Formula, Symmetry, Case, Theory, Remark, Result
gaseous SnOBr⁻, -, "singlet, anion of: bromooxotin", ωB97X-D3(BJ), -, Hirshfeld atomic charge of Sn 0.11 e; Hirshfeld atomic charge of O -0.63 e; Hirshfeld atomic charge of Br -0.48 e
beta-Si3N4, No. 176, "Mg_Si, in its lowest form at each charge", DFT-r2SCAN, the supercell may bias an open shell's anisotropy; not checked against measurements, "dE_f/dε_∥ ((001) biaxial strain, tension positive, charge state -1, E_F = E_VBM) -261 meV/%; dE_f/dε for uniaxial stress ∥ [100] (ε > 0 in tension, q = -1, E_F = E_VBM, min. over orientations) -115 meV/%; upper limit over orientations of the formation energy vs. tensile strain slope, uniaxial stress along [100], charge -1, Fermi energy at the valence band edge -26 meV/%"
the gas-phase dissociation HfCp2H2⁺ (rearranged) → HfCpH2⁺ + Cp, -, -, ωB97M-V//ωB97X-D3(BJ), not checked against measurements, dissociation energy at 0 K 4.36 eV
O-vacancy defect near the interface between HfO2 and GaN(0001), -, "2.5 Å into the amorphous HfO2 from interface 1, the Ga face, (0001), of GaN against HfO2, at a site bonded to 3 Hf, Fermi level at the VBM of GaN, against O2 molecules", DFT-HSE06, one site in one model; a lower structure may be missing; not checked against measurements, formation energy of the +2 charge state -2.03 eV
"a-InGaZnO4 (low density, 5.53 g/cc)", -, "Ga atom (bonded to 4 O at 1.83 to 1.90 Å) (the 4th highest in coupling of 4 such), defect-free, quenched sample 2", DFT-r2SCAN, such values missed their lab check; a learned potential made the glass, ⁷¹Ga quadrupolar coupling constant C_Q -17.9 MHz; electric-field-gradient (EFG) asymmetry η 0.76
"α-cristobalite SiO2(101) with 4.9 single silanols per nm², after replacing 3.7 OH per nm² by Cl", -, "reaction OH(surface) + HCl(g) → Cl(surface) + H2O(g), 1.63 nm² cell", r²SCAN+rVV10, not checked against measurements, mean energy of reaction for building up this coverage from zero 0.19 eV; mean reaction energy between 2.5 nm⁻² and this coverage 0.20 eV
gas-phase reaction IrCp(CO)(CNMe) → IrCp(CO) + CNMe, -, CNMe: methyl isocyanide, a collision-limit estimate on ωB97M-V//PBE0-D3(BJ), not checked against measurements; a ground state's spin is unsure, upper bound on log10(k∞/s⁻¹) at 200 °C -11.4; upper bound on log10(k∞/s⁻¹) at 300 °C -6.2; upper bound on log10(k∞/s⁻¹) at 400 °C -2.5
OH-terminated amorphous TiO2 (4.1 OH nm⁻²), -, "reaction Si(nPr)(OMe)3 → Si(nPr)(OMe)2* + OMe* (Si(nPr)(OMe)3 = trimethoxy(propyl)silane), 1.46 nm² cell", rev-vdW-DF2//r²SCAN+rVV10, r2SCAN+rVV10 missed its lab check on barriers; one patch of a glass that a learned potential made, barrier height measured from the adsorbed state 0.31 eV; TS energy relative to separated reactants -0.85 eV
vitreous Si2N2O, -, "one triplet O2 molecule, at one cell's bottleneck, in a ring of 5 Si, 4 N and 1 O atoms, centred 1.9 Å from the nearest atom of the undisturbed glass, closest contact O to O 2.20 Å, at the transition state", r²SCAN+rVV10, "a learned potential made the glass; the search can miss sites where the gas takes an electron or reacts; for the intact gas, which may also react with the glass; the gas is partly an ion, which semilocal DFT favours", q_Bader(molecule) -0.35 e; spin population on the molecule normalised to that of the free molecule 0.82; intramolecular bond length 1.270 Å; largest single-atom displacement of the glass network 0.46 Å; glass deformation energy E_def 1.16 eV
pristine tungsten (110) substrate, -, "C atom (in CH3; bonded to 3 H, and to 3 W of the surface; one of 2 alike) of reacted InMe3 (split into CH3In (on W) and 2 × CH3 (on W)), coverage 0.88 per nm²", PBEsol ΔSCF on r²SCAN+rVV10 geometries, not checked against measurements; other products may be lower, "chemical shift ΔE_b of the C 1s core level, vacuum-referenced by adding the adsorbate-free surface's work function, relative to C bound to 3 H and In in an isolated In(CH3)3 molecule 0.00 eV"
unsupported (112) nanosheet comprising 8 cationic layers of t-HfO2 (P42/nmc), -, "indexed on a 3.6 × 3.6 × 5.2 Å cell, at -3% biaxial strain, bare", r²SCAN+rVV10, not checked against measurements; it may have no barrier to the lower form; only metastable; the k-mesh can miss a band edge, "electron affinity (EA) based on the bulk conduction band edge, averaged over the top and bottom surfaces 2.10 eV"
rutile TiO2 with 1 Ca for Ti and 2 F for O in 16 formula units, -, "lowest arrangement found, stress-free, space group P1, the ideal rutile cell's axes a ≤ b", DFT-PBEsol, not checked against measurements; the rutile cell can't hold a distortion that may lower it, unit cell parameter a 4.626 Å; b-axis length 4.630 Å; c-axis lattice constant 2.981 Å; cell volume per formula unit 31.92 Å^3; maximum lattice angle deviation from 90° 0.6 °
"TiCl4/Ge(110):H, with each top-layer Ge bonded to a single H", -, "coverage 0.74 per nm², intact", RPBE-D3//r²SCAN+rVV10, not checked against measurements, "energy of adsorption, negative when adsorption is favorable -0.40 eV"
the gas-phase dissociative electron attachment e⁻ + Si2Br6 → SiBr3SiBr2 + Br⁻, -, parent molecule: hexabromodisilane, B2GP-PLYP-D3(BJ)//ωB97X-D3(BJ), not checked against measurements, minimum energy thermochemically required for the reaction at 0 K 0.51 eV
Mo, No. 229, "randomly distributed C interstitials, 3.0 per 100 lattice sites", DFT-PBEsol, -, d_min(C–C) 2.85 Å; closest C···Mo contact 1.95 Å; d_min(Mo–Mo) 2.44 Å
reaction Al(Me-amd)(C2H5)2* → Al(Me-amd)(C2H5)* + C2H5* on Al-terminated RuAl(100), -, "Me-amd: N,N'-dimethylacetamidinate", rev-vdW-DF2, this method missed its lab check, activation barrier relative to the adsorbed reactant 0.71 eV; saddle-point energy with respect to the gaseous reactant -1.21 eV
"atomic N adsorbed on hydroxylated β-Ga2O3(010), with 5.8 terminal OH and 5.8 bridging OH per nm²", -, coverage 0.73 per nm², ωB97M-V//r²SCAN+rVV10, "not checked against measurements; at best metastable, as a reacted form is lower in r2SCAN+rVV10; a bond of the surface opens", "energy of adsorption, negative when adsorption is favorable -1.01 eV; E_ads (vs. ½ N2) 4.00 eV"
Ni3Al, Pm-3m, "O trapped at a vacancy of Al, O next to 4 Ni and 1 Al", DFT-r2SCAN, "run without spin, though r2SCAN would give the crystal moments", minimum O-Ni distance 1.86 Å; minimum O-Al distance 1.89 Å; d(O–V_Al) with the vacancy at the nearest ideal Al site 1.75 Å
Ta(CH3)2* → Ta(CH3)* + CH3* on Al-terminated Al3Ta(110), -, -, optB88-vdW//rev-vdW-DF2, the same calculation in rev-vdW-DF2 missed its lab check; the saddle has no imaginary mode on a rigid slab, activation barrier relative to the adsorbed reactant 0.81 eV
gas-phase dissociation Mo(PhEt)(CO) → Mo(PhEt) + CO, -, PhEt: ethylbenzene, B2GP-PLYP-D3(BJ)//ωB97X-D3(BJ), not checked against measurements, BDE at 0 K 2.19 eV
wurtzite GaN, -, "Ni_i, charge +1, spin 1/2, about Cs symmetry, nucleus: Ga with 4 N at 1.94 to 1.95 Å, 3.92 Å from the atom with the most spin, mean of 2 alike", DD-PBE0 on HSE06 geometries, the isotropic part lacks core polarization, Fermi contact term for ⁶⁹Ga 57.2 MHz; axial hyperfine coupling constant b of ⁶⁹Ga (with A∥ = a + 2b) 4.63 MHz
intermediate in the aqueous cleavage of the Si-Si bond of SiH(SiH3)2-SiH3 (a cluster model of silicon) by HF2⁻, -, "3 further explicit waters, etchant at 1 mol/L, associative path; at this point: adduct", B3LYP-D4/C-PCM, -, Si-Si bond distance (bond to the leaving group) 2.471 Å; Si–F bond distance (new bond) 1.938 Å; angle of the new bond relative to the bond to the leaving group 175 °
adsorbed silver cluster of 4 atoms on single-layer WSe2, -, "lowest form found, unreacted with the surface", rev-vdW-DF2, "the same calculation in r2SCAN+rVV10 missed its lab check; a cluster changed between flat and heaped in this method; the flat form may be barely stable, or a saddle", "per-atom dissociation energy of the supported cluster into isolated adatoms 0.88 eV; energy required to detach a single atom from the cluster onto the bare surface as an isolated adatom 1.39 eV; energy per atom relative to the bulk metal 1.30 eV; average binding energy per atom of the supported cluster, free-atom reference (positive = bound) 1.47 eV; energy to split into supported clusters of 2 and 2 atoms 1.09 eV"
(10-10) surface of AlN with one OH group bound to each outermost aluminum atom and one hydrogen atom to each outermost nitrogen atom, -, "O atom (in ClMoO2; bonded to Mo; one of 2 alike) of the adsorbed product of the step O-H* + MoO2Cl2 → O-MoO2Cl* + HCl, coverage 1.08 per nm²", HSE06 ΔSCF on r²SCAN+rVV10 geometries, "its lab check passed, but had no case like this; the surface is metastable, as it has a lower form; the product may have lower forms", O 1s XPS binding energy referred to the vacuum level of the surface before adsorption and calibrated to a single measured peak 535.79 eV
an isolated pair of neutral Li and Mn atoms, -, "lowest electronic state found, relative to the separate atoms", scalar-relativistic CCSD(T), not checked against measurements, interaction energy ΔE_int at 0.3 Å 704.3 eV; interaction energy ΔE_int at 0.35 Å 478.1 eV; interaction energy ΔE_int at 0.4 Å 336.6 eV; interaction energy ΔE_int at 0.45 Å 245.0 eV; interaction energy ΔE_int at 0.5 Å 183.6 eV; interaction energy ΔE_int at 0.6 Å 109.2 eV
dissociation of Al(CH3CH(CH2)CH3)2(acac)* into Al(CH3CH(CH2)CH3)(acac)* and CH3CH(CH2)CH3* on Al/Sc-terminated Al3Sc(111), -, acac: acetylacetonate, RPBE//rev-vdW-DF2, "the reactant is unbound in this method, so this means little", activation barrier relative to the adsorbed reactant 1.27 eV
second transition state in the aqueous oxidation of the Si-H bond of SiF3-H by peracetic acid, -, "3 further explicit waters, etchant at 1 mol/L, multistep oxidation; at this point: H-O forms, Si-H breaks, O-O breaks and H transfer", ωB97M-V/SMD//B3LYP-D4, "probably too high, as this functional overestimates saddles with a long O-O bond", Si-H Wiberg bond order (bond to the leaving group) 0.51; IAO partial charge of the central Si 1.89 e; q_IAO(leaving H) -0.15 e
4H-SiC, -, "B_C, 4H polytype, charge +1, spin 1, on the quasi-cubic site of C, about Cs symmetry", PBEsol on HSE06 geometries, the ground state is unsure, sum of B atomic spin populations 0.41 electrons; sum of C atomic spin populations 1.24 electrons; sum of Si atomic spin populations 0.35 electrons
the gas-phase dissociative electron attachment e⁻ + SnF4(NH3) → SnF3(NH3) + F⁻, -, -, B2GP-PLYP-D3(BJ)//ωB97X-D3(BJ), not checked against measurements, minimum energy thermochemically required for the reaction at 0 K 1.39 eV
non-crystalline In–Ga–Zn oxide with [In]:[Ga]:[Zn] = 1:4:1, -, "O atom (bonded to 2 Ga and 1 Zn at 1.81 to 1.92 Å), defect-free, quenched sample 2", HSE06 on r²SCAN geometries, such values missed their lab check; a learned potential made the glass, ¹⁷O C_Q 5.02 MHz
zinc-blende SiGe, -, "Sb_Si, an ordered alloy, charge +1", DFT-r2SCAN, such values missed their lab check; one k-point can split like atoms by about 0.3 eV; the frozen core may make Si's shifts 10 to 20% too large, "mean initial-state Si 2p binding energy shift of 12 atoms at 4.0 Å from the defect centre, relative to the pristine crystal 0.28 eV"
Cp adsorbed on Ni/Si-terminated NiSi(010) (axes b < a < c), -, -, rev-vdW-DF2, -, Bader net charge Q_ads -1.73 e; work function change upon adsorption at one adsorbate per 1.16 nm² -0.66 eV; upper end of the adsorbate's harmonic vibrational spectrum 3088 cm^-1